* Fe3Ag in Pm-3m: LDA (remark: doubtful: it includes the strain energy of another functional's geometry) ΔE_mix vs. Fm3̄m Ag and Fm3̄m Fe 426.6 meV/atom
* FeAg in No. 123: MACE-MPA-0 (machine-learned potential) (remark: doubtful: the cell and its end members may not have kept one structure) ΔE_mix vs. Fm3̄m Ag and Fm3̄m Fe 364.5 meV/atom